RuZnO$_{4}$ (P2/c) by optPBE-vdW (remark: doubtful: it includes the strain energy of another functional's geometry) -> formation energy -1.2 eV per atom
ScZnIn (P-62m) by hybrid DFT (HSE06) -> theoretical band gap 0.0 eV